Computed values

Within r2SCAN-D4//ωB97X-D3(BJ), cleavage of the CH2Cl–CH3 bond in gas-phase C2H5Cl (parent molecule: chloroethane) (remark: not checked against measurements) is found to have a bond dissociation energy at 0 K of 3.40 eV.
the gas-phase dissociation GeMe(vinyl) → Ge(vinyl) + CH3 was studied in B2GP-PLYP-D3(BJ)//ωB97X-D3(BJ) (remark: not checked against measurements), where its bond dissociation energy at 0 K equals 2.74 eV.
Within B2GP-PLYP-D3(BJ)//ωB97X-D3(BJ), the gas-phase dissociation ZrCl3(StBu) → ZrCl2(StBu) + Cl (remark: not checked against measurements) is found to have a bond dissociation energy at 0 K of 5.10 eV.
the gas-phase dissociation GaMe(OH2) → Ga(OH2) + CH3 was studied in PBE0-D3(BJ)//ωB97X-D3(BJ) (remark: not checked against measurements), where its bond dissociation energy at 0 K equals 2.59 eV.
the gas-phase fragmentation of P(NH2) into atomic phosphorus and NH2 was studied in r2SCAN-D4//ωB97X-D3(BJ) (remark: not checked against measurements; a ground state's spin is unsure), where its bond dissociation energy at 0 K equals 3.11 eV.
Within PBE0-D3(BJ)//ωB97X-D3(BJ), the gas-phase dissociation CuCp(PF3) → CuCp + PF3 (remark: not checked against measurements) is found to have a bond dissociation energy at 0 K of 1.94 eV.
the gas-phase dissociation BMe(OH2) → BMe + H2O was studied in CCSD(T)//ωB97X-D3(BJ) (remark: not checked against measurements), where its bond dissociation energy at 0 K equals 0.16 eV.
Within r2SCAN-D4//ωB97X-D3(BJ), the gas-phase dissociation MgEt2 → MgEt + C2H5 (remark: not checked against measurements) is found to have a bond dissociation energy at 0 K of 2.02 eV.
Within B2GP-PLYP-D3(BJ)//ωB97X-D3(BJ), the gas-phase dissociation GeMe2 → GeMe + CH3 (remark: not checked against measurements; a structure keeps a stray imaginary mode) is found to have a bond dissociation energy at 0 K of 2.69 eV.
the gas-phase dissociation SiCl(NH2) → SiCl + NH2 was studied in CCSD(T)//ωB97X-D3(BJ) (remark: not checked against measurements), where its bond dissociation energy at 0 K equals 4.49 eV.
Within CCSD(T)//ωB97X-D3(BJ), cleavage of the BCl–PH3 bond in gas-phase BCl(PH3) (remark: not checked against measurements; a ground state's spin is unsure; the neutral has a lower form) is found to have a bond dissociation energy at 0 K of 0.00 eV.
the gas-phase dissociation Ir(Me-amd)(CO)2 → Ir(Me-amd)(CO) + CO (Me-amd: N,N'-dimethylacetamidinato) was studied in ωB97M-V//ωB97X-D3(BJ) (remark: not checked against measurements), where its bond dissociation energy at 0 K equals 2.70 eV.
Within r2SCAN-D4//ωB97X-D3(BJ), the gas-phase dissociation RuCpH(CO)2 → RuCp(CO)2 + H (remark: not checked against measurements) is found to have a bond dissociation energy at 0 K of 3.12 eV.
the gas-phase dissociation SnCl3(NEt2) → SnCl2(NEt2) + Cl was studied in B2GP-PLYP-D3(BJ)//ωB97X-D3(BJ) (remark: not checked against measurements), where its bond dissociation energy at 0 K equals 3.26 eV.
Within B2GP-PLYP-D3(BJ)//ωB97X-D3(BJ), the gas-phase dissociation LiCp → Li + Cp (remark: not checked against measurements) is found to have a bond dissociation energy at 0 K of 3.66 eV.
Within ωB97M-V//ωB97X-D3(BJ), the reaction MnBr(CO)5(g) → Mn(CO)5(g) + Br(g) (remark: not checked against measurements) is found to have a bond dissociation energy at 0 K of 2.87 eV.